Computed values

C2H9N4O4Sb [Cc] | HSE06+BSE | binding energy of the first direct exciton: 1.626 eV | lowest optically allowed excitonic transition energy: 3.587 eV | index of refraction n at a wavelength of 589 nm accounting for electron-hole attraction: 1.858
Cd₂SeTe [No. 160] | Stillinger-Weber (force field) | Hill shear modulus: 24.21 GPa | E_Hill: 62.06 GPa | c11: 81.47 GPa | c12: 31.41 GPa | c13: 28.72 GPa | c33: 86.11 GPa